Simulation summary

crystal, space group, case, functional, remark, result
monoclinic Al2GaP2Sb, No. 8, -, MACE-MPA-0 (machine-learned potential), without LO-TO splitting, ω_max(Γ) 414 cm^-1
hexagonal Bi2PdCa6(10-10) surface, No. 189, 7.2 Å film, PET-OMat-S (machine-learned potential), -, surface energy 0.46 J/m^2
ScFe4Ga, F-43m, "Nb substituting for Sc, 1 in 4", PBEsol+DMFT, -, maximum PM-phase persistent d-shell moment 1.442 μ_B; maximum equal-time d-shell moment 2.199 μ_B
monoclinic Al2Ga3InN4P2, No. 5, -, mBEEF, doubtful: it includes the strain energy of another functional's geometry, "E_mix (ref. Ga2AlN2P and In2AlN2P, both Imm2) 9.366 meV per atom"